Calculated properties

* K3AuS3 in No. 71: r2SCAN+rVV10 volumetric mass density 3.67 g cm⁻³, cohesive energy Ec 3.21 eV atom⁻¹
* AgIn5Te8 in No. 111: r2SCAN+rVV10 volumetric mass density 5.78 g cm⁻³, energy above the lowest-energy combination of other phases -9 meV/atom, cohesive energy Ec 3.00 eV atom⁻¹
* Ba3SrTi3GeO12 in P21: r2SCAN volumetric mass density 6.09 g cm⁻³, cohesive energy Ec 6.16 eV atom⁻¹
* ZnI2·H2O in No. 4: r2SCAN volumetric mass density 3.65 g cm⁻³, energy above the lowest-energy combination of other phases 29 meV/atom, cohesive energy Ec 2.76 eV atom⁻¹